| formula | symmetry | case | theory | result | observed |
|---|---|---|---|---|---|
| CrIr2O7 | P-1 | - | r2SCAN+rVV10 | mass density 8.96 g cm⁻³; decomposition energy (negative if stable) 64 meV/atom; atomisation energy per atom 5.11 eV atom⁻¹; D(EF) 0.38 per eV per atom | - |
| AlBCo | No. 74 | spin-restricted | r²SCAN | mass density 5.13 g cm⁻³; atomisation energy per atom 5.04 eV atom⁻¹; D(EF) 0.285 per eV per atom | - |
| N4Sn2TaY | No. 164 | - | r2SCAN+rVV10 | mass density 7.71 g cm⁻³; decomposition energy (negative if stable) 174 meV/atom; atomisation energy per atom 5.66 eV atom⁻¹; D(EF) 0.13 per eV per atom | - |
| InSnAs | P-3m1 | - | r2SCAN+rVV10 | mass density 5.55 g cm⁻³; decomposition energy (negative if stable) 99 meV/atom; atomisation energy per atom 3.20 eV atom⁻¹; D(EF) 0.04 per eV per atom | - |
| DyHfYb | No. 149 | - | r²SCAN | mass density 9.52 g cm⁻³; D(EF) 1.09 per eV per atom | - |
| SmMoRuSi2 | I-4m2 | - | GGA-PBEsol | mass density 7.78 g cm⁻³; decomposition energy (negative if stable) 167 meV/atom; D(EF) 1.13 per eV per atom | - |
| Hf2S5 | No. 137 | - | r2SCAN+rVV10 | mass density 7.21 g cm⁻³; decomposition energy (negative if stable) 291 meV/atom; atomisation energy per atom 5.39 eV atom⁻¹; D(EF) 0.11 per eV per atom | - |
| MnO5ScTi | No. 14 | - | r2SCAN+U | mass density 4.34 g cm⁻³; decomposition energy (negative if stable) 10 meV/atom | - |
| Ca2GaN3Sn | No. 11 | - | r²SCAN | mass density 4.78 g cm⁻³; decomposition energy (negative if stable) 48 meV/atom; atomisation energy per atom 4.25 eV atom⁻¹ | - |
| Cu2MgO4 | No. 74 | - | r2SCAN+U | mass density 5.13 g cm⁻³; decomposition energy (negative if stable) 170 meV/atom; D(EF) 0.14 per eV per atom | - |
| FeH2Mn | No. 123 | - | GGA-PBEsol | mass density 7.79 g cm⁻³; decomposition energy (negative if stable) 29 meV/atom; D(EF) 0.63 per eV per atom | - |
| Ba2MoN2 | No. 12 | - | r²SCAN | mass density 5.92 g cm⁻³; decomposition energy (negative if stable) 177 meV/atom; atomisation energy per atom 4.55 eV atom⁻¹; D(EF) 0.26 per eV per atom | - |
| CoIr2S5 | No. 11 | - | r2SCAN+rVV10 | mass density 7.40 g cm⁻³; decomposition energy (negative if stable) 26 meV/atom; atomisation energy per atom 4.96 eV atom⁻¹ | - |
| CoS2 | P-3m1 | - | r2SCAN+rVV10 | mass density 4.57 g cm⁻³; atomisation energy per atom 4.08 eV atom⁻¹; D(EF) 0.722 per eV per atom | CoS2 (cattierite, Pa-3): density = 4.8213 g/cm³ (X-ray density) |
| Fe2GeS8Zn3 | No. 7 | - | r²SCAN | mass density 3.62 g cm⁻³; decomposition energy (negative if stable) 39 meV/atom; atomisation energy per atom 3.61 eV atom⁻¹ | - |
| Mn4CN | I-4m2 | - | r2SCAN+rVV10 | mass density 5.98 g cm⁻³; decomposition energy (negative if stable) 48 meV/atom; atomisation energy per atom 4.67 eV atom⁻¹; D(EF) 0.48 per eV per atom | - |